First-principles data

With LDA, we obtain for a neutral selenium vacancy (V_Se) (next to 2 Ga) in Al1 Ga3 In4 Se8 (space group P-42m) (32-site supercell) a density of states within about 0.4 eV of the Fermi level of 0.170 states/eV per atom. Calculations on ordered Mo0.75W0.25Pt (space group Fmm2) with r2SCAN yield a density of states within about 0.4 eV of the Fermi level of 0.606 states/eV per atom and an energy of mixing from MoPt and WPt in the Pmma structure of -2.237 meV/atom. With r2SCAN+rVV10, we obtain for a neutral aluminum antisite on the hafnium site (Al_Hf) in Al4 Hf1 Ni2 Y1 (space group Amm2) (32-site supercell) a density of states within about 0.4 eV of the Fermi level of 0.331 states/eV per atom. Calculations on a neutral ruthenium vacancy (V_Ru) (site 1 of 3) in Al6 Cu2 Ir1 Ru3 (space group P4mm) (48-site supercell) with PBEsol yield a density of states within about 0.4 eV of the Fermi level of 0.391 states/eV per atom. Calculations on Si1 Ti2 (space group P31m) with HSE06 yield a density of states within about 0.4 eV of the Fermi level of 0.433 states/eV per atom. Calculations on neutral interstitial carbon (C_i) in Bi1 Cu6 O8 (space group Fm-3m) (30-site supercell) with PBEsol yield a density of states within about 0.4 eV of the Fermi level of 0.480 states/eV per atom. With SCAN, we obtain for La1 Se12 Ti14 (space group Cm) a density of states within about 0.4 eV of the Fermi level of 0.746 states/eV per atom. With HSE06, we obtain for a neutral magnesium vacancy (V_Mg) (8-fold site) in Au1 Mg4 Sc5 (space group P4/mmm) (40-site supercell) a density of states within about 0.4 eV of the Fermi level of 0.725 states/eV per atom. With r2SCAN+SOC, we obtain for a neutral palladium vacancy (V_Pd) (next to 10 Au and 2 Pd) in Au7 Pd3 (space group C2/m) (30-site supercell) a density of states within about 0.4 eV of the Fermi level of 0.360 states/eV per atom. With vdW-DF3-opt1, we obtain for a neutral aluminum vacancy (V_Al) (site 1 of 3) in Ag1 Al5 Ti4 (space group P4/mmm) (40-site supercell) a density of states within about 0.4 eV of the Fermi level of 0.749 states/eV per atom. Calculations on W substituting for Mo (site 1 of 3) in Mo3VS3Te5 (space group P1) (1 in 6) with rVV10 (remark: doubtful: it relaxed to a cell whose proportions differ from the given one's by over 8%) yield a density of states within about 0.4 eV of the Fermi level of 0.361 states/eV per atom. With HSEsol, we obtain for a neutral tantalum vacancy (V_Ta) (next to 12 Ta and 2 Zn) in Ta8 Zn1 (space group I4/mmm) (27-site supercell) a density of states within about 0.4 eV of the Fermi level of 0.829 states/eV per atom.